Simulation summary

bcc-W Σ5 (001) twist grain boundary containing B, interstitial solute, 1.0×10¹⁴ atoms/cm²
functional: PBEsol + Landauer transport
remark: the same calculation in r2SCAN missed its lab check on pure metals' clean boundaries; may not be converged
segregation-induced change in GB specific resistance: -0.27 fΩ m²
ASR (area-specific resistance): 1.62 fΩ m²
mean electron reflectivity: 60.9 %
area-normalised Landauer conductance, G/A: 0.3769 ×10¹⁵ S/m²

Mn at the Σ11 (332)[1-10] symmetric tilt grain boundary in bcc Mo, substituting for Mo, 1.07 solute atoms per nm²
functional: PBEsol + Landauer transport
remark: the same calculation in r2SCAN missed its lab check on pure metals' clean boundaries; what a magnetic solute adds depends strongly on the functional; the functionals differ on the solute's moment; may not be converged; its magnetic state is unsure
segregation-induced change in GB specific resistance: -0.028 fΩ m²
ASR (area-specific resistance): 0.858 fΩ m²
mean electron reflectivity: 51.7 %
area-normalised Landauer conductance, G/A: 0.6025 ×10¹⁵ S/m²

S at the Σ9 (114)[11̄0] symmetric tilt boundary in face-centred cubic Rh, substituted for Rh, areal solute concentration 0.82 atoms/nm²
functional: LAK + Landauer transport
remark: the same calculation in r2SCAN missed its lab check on pure metals' clean boundaries; may not be converged
segregation-induced change in GB specific resistance: 0.049 fΩ m²
ASR (area-specific resistance): 0.448 fΩ m²
mean electron reflectivity: 51.7 %
area-normalised Landauer conductance, G/A: 1.155 ×10¹⁵ S/m²